Computed values

Experiment gives ZnS (P63mc) a band gap of 3.89 eV (2H). HSE06 hybrid DFT predicts that 2H-ZnS has a calculated band gap of 3.4 eV.
r2SCAN meta-GGA predicts that WMoB (Fmmm) has a calculated band gap of 0.0 eV.